| formula | symmetry | functional | result |
|---|---|---|---|
| ordered YPt2Ge0.5Si1.5 | P-4m2 | r2SCAN | mean Bader charge on yttrium atoms 1.82 e; mean Bader charge on platinum atoms -1.67 e; mean Bader charge on germanium atoms 0.37 e; mean Bader charge on silicon atoms 0.89 e |
| La3Cu4Ga7 | C2/m | r2SCAN | reflectance (λ = 450 nm) 56 %; reflectance (λ = 550 nm) 59 %; reflectance (λ = 633 nm) 60 %; reflectance (λ = 650 nm) 61 % |
| MgGa6 | P4/nbm | r2SCAN | imaginary part of the interband dielectric function at 3 eV 16; imaginary part of the interband dielectric function at 5 eV 3.0 |
| Sc8C3O | R-3m | r2SCAN | λ_dip (reflectance) 450 nm; R at the reflectance dip 28 % |